Simulation summary

At the r2SCAN+U level, Cr2 Mn1 O6 (space group P2₁, monoclinic) shows a calculated energy gap of 0.0 eV.
According to r2SCAN, O2 Si1 (space group P2₁, monoclinic) has a calculated energy gap of 6.5 eV. When O2 Si1 (phase not stated) is measured, the band gap is 9.0 eV (indirect).